Within PET-OMAD-S (machine-learned potential), La4AgAlSn2 (C2/m) is found to have a B0 of 61 GPa.

Within PET-OMat-S (machine-learned potential), AlAs (Pa-3) is found to have a B0 of 64 GPa. Measurements on AlAs (zincblende, F-43m) find a bulk modulus of 77 GPa.